formula, symmetry, system, measured, functional, result
CoCr(BO3)2, R-3, (10-14) surface, -, r2SCAN+U, specific surface energy 1.15 J/m^2
trigonal Cu3Li2Na2Ge2C6, "P-3m1, trigonal", -, -, DFT (PBEsol), magnetic moment per atom 0.00 Bohr magnetons per atom
zinc-blende titanium(IV) carbide, "F-43m, cubic", -, -, HSE06 hybrid DFT, magnetic moment per atom 0.00 Bohr magnetons per atom
orthorhombic VCu2NaO4, "Pmn21, orthorhombic", -, -, r2SCAN+U, shear modulus G 20 GPa; modulus of elasticity 55 GPa
tetragonal V4Ca4Na4KO16F, "I-4, tetragonal", -, -, r2SCAN meta-GGA, E_f -2.86 eV atom⁻¹
tetragonal SnCuPd2, "P4/mmm, tetragonal", -, "SnCuPd2 (cabriite, Pmmm): density = 10.73 g/cm³ (X-ray density)", r2SCAN meta-GGA, calculated density 10.68 g/cm³; energy relative to the most stable decomposition products 44 meV atom⁻¹; E_coh 4.19 eV atom⁻¹; DOS at the Fermi level 0.36 per eV per atom
tetragonal TaTiC2, "P4/mmm, tetragonal", -, -, G0W0 from r2SCAN, G0W0 electron lifetime at 2 eV 7.7 fs; hot-electron inelastic mean free path at 2 eV calculated with G0W0 3.4 nm; hot-electron inelastic mean free path at 5 eV calculated with G0W0 1.3 nm; G0W0 hole lifetime at 2 eV 14.1 fs; inelastic mean free path (IMFP) of 2 eV holes from G₀W₀ 10.9 nm
cubic Ag2LiGe, "Fm-3m, cubic", -, -, DFT (PBEsol), calculated density 7.85 g/cm³; energy relative to the most stable decomposition products -9 meV atom⁻¹; DOS at the Fermi level 0.24 per eV per atom
orthorhombic GaInCaO4, "Pnma, orthorhombic", -, -, HSE06 hybrid DFT, theoretical smallest direct gap 4.28 eV; calculated density 6.03 g/cm³; energy relative to the most stable decomposition products 43 meV atom⁻¹
rhombohedral Zn2Ni4CoSi8, "R-3m, rhombohedral", -, -, DFT (PBEsol), E_f -0.44 eV atom⁻¹
orthorhombic ordered Mg0.75Cd0.25Po, "Pmn21, orthorhombic", -, -, r2SCAN+rVV10, magnetic moment per atom 0.00 Bohr magnetons per atom
trigonal AgTa2B3, "P-3m1, trigonal", -, -, r2SCAN+rVV10, magnetic moment per atom 0.00 Bohr magnetons per atom
trigonal AlBe2CuO4, "P-3m1, trigonal", -, -, r2SCAN+U, shear modulus G 114 GPa; modulus of elasticity 289 GPa
monoclinic ordered Hf0.5Zr0.5O2, "P21, monoclinic", -, -, HSE06 hybrid DFT, theoretical E_gap 5.71 eV
orthorhombic CdSb2, "Pna21, orthorhombic", -, -, r2SCAN meta-GGA, magnetic moment per atom 0.00 Bohr magnetons per atom
monoclinic SnHfS4, "P2/m, monoclinic", -, -, HSE06+D3, E_f -1.08 eV atom⁻¹